Computed values

clean tungsten (110) surface, reaction HfCp2Cl2 → Hf(C5H5)2Cl* + Cl* (HfCp2Cl2 = dichlorobis(cyclopentadienyl)hafnium) at a full inhibitor layer of aniline (bound by aniline → C6H6N* + ½ H2; 2.7 per nm²), cell footprint 1.48 nm², gas pressure set to 10 Pa; transition-state theory on optB88-vdW//r2SCAN+rVV10 (remark: not checked against measurements; from a constrained structure, not a true saddle; the product can fall back, so it assumes a further step that takes 1 s; the top may be a constrained point on the way into the layer; with estimated vibrations); log10 of the net rate per site in s⁻¹ at 150 °C, ignoring competing reactions: -2.9; log10 of the net rate per site in s⁻¹ at 250 °C, ignoring competing reactions: -5.2; log10 of the net rate per site in s⁻¹ at 350 °C, ignoring competing reactions: -6.7
amorphous SiO2 with a methylated surface, used as a model of SiOCH, having 2.8 Si-CH3 and 1.4 OH per square nanometer, reaction [C2H3O2]* + CoCp(CO)2 → [C2H3O2]Co(C5H5)(CO)* + CO (CoCp(CO)2 = dicarbonyl(cyclopentadienyl)cobalt) at a full inhibitor layer of acetic acid (bound by AcOH + OH* → C2H3O2* + H2O; 0.7 per nm²), cell footprint 1.45 nm², gas pressure set to 10 Pa; transition-state theory on r2SCAN+rVV10 (remark: not checked against measurements; one patch of a glass that a learned potential made; the slab may have a lower form; with estimated vibrations); lg(A/s⁻¹) for the forward reaction of the adsorbed reactant, T = 250 °C: 12.3; log10 of the rate constant from the adsorbed state in s⁻¹ at 250 °C: -8.6
amorphous Al2O3 with 7.2×10¹⁴ OH/cm², reaction O-H* + ZnEt2 → O-ZnEt* + C2H6 (ZnEt2 = diethylzinc) at a full inhibitor layer of (dimethylamino)trimethylsilane (bound by SiMe3(NMe2) + H* → SiC3H9* + C2H7N; 2.7 per nm²), less one molecule per cell,, cell footprint 1.11 nm², gas pressure set to 10 Pa; transition-state theory on r2SCAN+rVV10 (remark: not checked against measurements; one patch of a glass that a learned potential made; the slab has a lower form; with estimated vibrations); Arrhenius parameter Ea for the rate constant from the adsorbed state at 250 °C: 0.42 eV; lg(A/s⁻¹) for the forward reaction of the adsorbed reactant, T = 250 °C: 13.2; log10 of the rate constant from the adsorbed state in s⁻¹ at 250 °C: 9.1; common logarithm of the rate coefficient for the reverse process (per second) at 250 °C: -4.9; Arrhenius activation energy of the gaseous product's desorption step, 250 °C: 0.30 eV; log10(ν_des / s⁻¹) of the gaseous product at 250 °C: 14.9
bare TiN(100), inhibitor layer of benzoic acid (bound by PhCOOH → C7H5O2* + ½ H2), 1.78 nm² cell; r2SCAN+rVV10 (remark: this method missed its lab check on layers' densities and losses; its electronic state is in doubt); incremental reaction energy per molecule from 0 to 0.6 molecules per nm²: -2.67 eV
clean ruthenium (10-10) surface, reaction MoCl5 → MoCl4* + Cl* at a full inhibitor layer of aniline (bound by aniline → C6H6N* + ½ H2; 3.3 per nm²), less one molecule per cell,, cell footprint 0.92 nm², gas pressure set to 10 Pa; transition-state theory on rev-vdW-DF2//r2SCAN+rVV10 (remark: not checked against measurements; its electronic state is in doubt; r2SCAN+rVV10's magnetism here may be an artefact; the inhibitors move aside, over an unknown barrier; the product can fall back, so it assumes a further step that takes 1 s; with estimated vibrations); log10 of the net rate per site in s⁻¹ at 250 °C, ignoring competing reactions: -0.2; log10 of the net rate per site in s⁻¹ at 400 °C, ignoring competing reactions: -0.1; log10 of the net rate per site in s⁻¹ at 550 °C, ignoring competing reactions: -0.1
AlN(0001), with NH2 on three in four of the top Al atoms and NH3 on the rest, carrying the product of N-H* + Ru(cymene)(chd) → N-Ru(cymene)(chd·H)*, reaction Ru(cymene)(chd·H)* + H2 → RuH(cymene)* + chd·H2, A = 1.00 nm² per cell; optB88-vdW//r2SCAN+rVV10 (remark: not checked against measurements; the polar slab has an unscreened field; the precursor's own reaction is doubtful); energy change of reaction from isolated reactants to adsorbed products: -0.89 eV; energy of the separated products relative to the separated reactants: 0.10 eV; overall reaction energy, separated reactants to separated products (annealed surface): -0.19 eV; byproduct desorption energy, E_des: 0.99 eV
amorphous HfO2 with 6.7×10¹⁴ OH/cm², reaction O-H* + HfCpCl3 → O-HfCl3* + CpH (HfCpCl3 = trichloro(cyclopentadienyl)hafnium) at a full inhibitor layer of butanethiol (bound by BuSH + OH* → C4H9S* + H2O; 3.3 per nm²), less one molecule per cell,, cell footprint 1.19 nm², gas pressure set to 10 Pa; transition-state theory on HSE06-D3(BJ)//r2SCAN+rVV10 (remark: not checked against measurements; one patch of a glass that a learned potential made; with estimated vibrations); log10 of the rate constant from the adsorbed state in s⁻¹ at 250 °C: -3.3
Si(100)-(2×1), with one OH and one H on each dimer, and every OH on the same side of the row, reaction Si-H* + MoCl5 → Si-Cl* + MoHCl4 at a full inhibitor layer of (dimethylamino)trimethylsilane (bound by SiMe3(NMe2) + H* → SiC3H9* + C2H7N; 3.4 per nm²), less one molecule per cell,, 1.18 nm² cell, gas at 10 Pa; transition-state theory on rev-vdW-DF2//r2SCAN+rVV10 (remark: not checked against measurements; an electron may have moved between the precursor and the surface; an unconfirmed saddle; with estimated vibrations); Arrhenius parameter Ea for the rate constant from the adsorbed state at 400 °C: 1.44 eV; log10 of the rate constant from the adsorbed state in s⁻¹ at 400 °C: 1.5